{"formula": "gaseous HBr⁺", "case": "doublet, cation of: hydrogen bromide", "xc": "ωB97X-D3(BJ)", "d(Br–H) [Å]": 1.450}